First-principles data

harmonic transition-state theory on RPBE//rev-vdW-DF2 run on the reaction Ir(cyclo[CCHCHCHCH])(CH2CHCHCH2)* → Ir(CH2CHCHCH2)* + cyclo[CCHCHCHCH]* on Ir(211) finished: log₁₀ of the forward rate constant k_f (s⁻¹) at 200 °C = 0.7, log₁₀ of the forward rate constant k_f (s⁻¹) at 300 °C = 3.0, log₁₀ of the forward rate constant k_f (s⁻¹) at 400 °C = 4.6, log10 of the reverse reaction rate per site in s⁻¹ at unit coverages and 300 °C = 5.9
harmonic transition-state theory on RPBE//rev-vdW-DF2 run on the reaction HF* + O* → OH* + F* on Mo(111) finished: log10 of the forward rate coefficient in s⁻¹ per surface site at 200 °C, for unit coverages of the reactants = 10.4, log10 of the forward rate coefficient in s⁻¹ per surface site at 300 °C, for unit coverages of the reactants = 10.9, log10 of the forward rate coefficient in s⁻¹ per surface site at 400 °C, for unit coverages of the reactants = 11.2
harmonic transition-state theory on RPBE//rev-vdW-DF2 run on reaction Ru(PhEt)(chd)* → Ru(cyclo[C(CHCH3)CHCHCHCHCH])(chd)* + H* on Ru(0001) precovered with 10.1 H per nm², 1.59 nm² cell, PhEt: ethylbenzene, chd: 1,3-cyclohexadiene (remark: the search may have missed a lower arrangement of the layer; may be too fast, as any rise to the separated fragments isn't counted; the reactant is unbound in this method, so this means little) finished: log₁₀ of the forward rate constant k_f (s⁻¹) at 200 °C = 8.7, log₁₀ of the forward rate constant k_f (s⁻¹) at 300 °C = 9.4, log₁₀ of the forward rate constant k_f (s⁻¹) at 400 °C = 10.0
harmonic transition-state theory on RPBE//rev-vdW-DF2 run on reaction MoH(Cp)* → Mo(Cp)* + H* on Si-terminated Mo3Si(110) finished: log₁₀ of the forward rate constant k_f (s⁻¹) at 200 °C = 9.0, log₁₀ of the forward rate constant k_f (s⁻¹) at 300 °C = 9.7, log₁₀ of the forward rate constant k_f (s⁻¹) at 400 °C = 10.2, log10 of the reverse reaction rate per site in s⁻¹ at unit coverages and 300 °C = 10.8
harmonic transition-state theory on RPBE//rev-vdW-DF2 run on CCHCHCHCO* → CCHCHCHC* + O* on Rh(111) finished: log₁₀ of the forward rate constant k_f (s⁻¹) at 200 °C = -1.3, log₁₀ of the forward rate constant k_f (s⁻¹) at 300 °C = 1.2, log₁₀ of the forward rate constant k_f (s⁻¹) at 400 °C = 3.1, log10 of the reverse reaction rate per site in s⁻¹ at unit coverages and 300 °C = -1.9
harmonic transition-state theory on optB88-vdW//rev-vdW-DF2 run on AlH(CH3)2* + Ti(CH3)Cl3* ⟶ AlH(CH3)2Cl* + Ti(CH3)Cl2* step at the Al-terminated γ-TiAl (110) slab (remark: the same calculation in rev-vdW-DF2 missed its lab check on barriers) finished: log10 of the forward rate coefficient in s⁻¹ per surface site at 200 °C, for unit coverages of the reactants = 4.0, log10 of the forward rate coefficient in s⁻¹ per surface site at 300 °C, for unit coverages of the reactants = 5.6, log10 of the forward rate coefficient in s⁻¹ per surface site at 400 °C, for unit coverages of the reactants = 6.7
harmonic transition-state theory on r²SCAN+rVV10//rev-vdW-DF2 run on elementary step SiI2OCH(CH2N(CH3)2)(CH3)* → SiI2* + dmap* over Ni-terminated δ-Ni2Si(100) in the b < a < c setting, dmap: 1-dimethylamino-2-propoxide (remark: the same calculation in rev-vdW-DF2 missed its lab check on barriers; a lower path, on which other bonds change too, may exist) finished: log₁₀ of the forward rate constant k_f (s⁻¹) at 200 °C = -2.7, log₁₀ of the forward rate constant k_f (s⁻¹) at 300 °C = 0.0, log₁₀ of the forward rate constant k_f (s⁻¹) at 400 °C = 1.9
harmonic transition-state theory on optB88-vdW//rev-vdW-DF2 run on dissociation of adsorbed BBB into B2* and B* on Al-terminated RuAl(100) (remark: the same calculation in rev-vdW-DF2 missed its lab check on barriers; the saddle has no imaginary mode on a rigid slab) finished: log₁₀ of the forward rate constant k_f (s⁻¹) at 200 °C = -7.3, log₁₀ of the forward rate constant k_f (s⁻¹) at 300 °C = -3.8, log₁₀ of the forward rate constant k_f (s⁻¹) at 400 °C = -1.3, log10 of the reverse reaction rate per site in s⁻¹ at unit coverages and 300 °C = 12.4